| Compound | Space group | System | Functional | Remark | Net spin on all the Mg atoms [electrons] | Net spin on all the N atoms [electrons] | Net spin on all the O atoms [electrons] |
|---|---|---|---|---|---|---|---|
| MgO | Fm-3m | N on O's site next to a vacancy of Mg, charge 0, spin 1/2, about Cs symmetry | HSE06 | this charge is never the stable one | 0.04 | 0.70 | 0.26 |